Relaxed structures from a DFT study of the aqueous cleavage of the Si-O bond of Si(OH)3-OSi(OH)3 (a cluster model of SiO2) by water (helped by HF); 3 further explicit waters

They can include metastable forms and fragments. Learned potentials proposed many of the starting structures.

The reactants' complex (1 F, 15 H, 11 O and 2 Si atoms, singlet), relaxed in B3LYP-D4 in a continuum of water:
29
pbc="F F F"
O 2.37 1.829 -0.77
Si 1.397 1.239 0.392
O 2.365 0.808 1.632
O 0.307 2.365 0.852
O 0.601 -0.073 -0.166
Si -0.49 -0.997 -0.894
O -1.713 -0.001 -1.339
O -0.946 -2.221 0.062
O 0.125 -1.625 -2.299
O 1.984 0.651 -3.187
F -0.847 -1.38 -4.629
O -1.471 -1.091 2.43
O -2.199 1.325 1.133
O 0.975 -0.398 3.662
H 2.247 1.453 -1.68
H 1.92 0.408 2.418
H -0.624 2.074 1.011
H -2.484 -0.372 -1.796
H -1.152 -1.933 0.999
H 0.694 -2.412 -2.262
H 1.455 1.191 -3.795
H 1.45 -0.151 -3.043
H -0.484 -1.471 -3.737
H -1.813 -0.226 2.117
H -0.624 -0.874 2.878
H -2.338 1.007 0.218
H -2.965 1.882 1.344
H 0.819 0.169 4.434
H 1.44 -1.175 4.014
